Computed values

We ran HSE on K on Ga's site in zinc-blende GaP in F-43m and found that its ZPL for capture of a valence-band hole (initial charge state -2) is 1.20 eV, its reorganization energy for hole capture by the q = -2 defect is 0.36 eV, its avg. phonon energy (h⁺ capture at q = -2) is 23 meV, its lower bound on the HR factor for hole capture at charge -2 is 15.6, its classical nonradiative hole-trapping barrier (defect charge -2 before capture) is 0.49 eV and its luminescence band maximum for radiative capture of a hole by the defect with charge -2 is 0.84 eV.